Mg_In with added H near the a-HfO2/a-In2O3 interface, in the amorphous In2O3, 3.0 Å away from interface 1 by r2SCAN meta-GGA (remark: one site in one model; a metastable level in HSE06; the glass itself may hold the carrier; the same calculation in HSE06 missed its lab check) → transition level above valence band of amorphous In2O3 (+1/0) 0.17 eV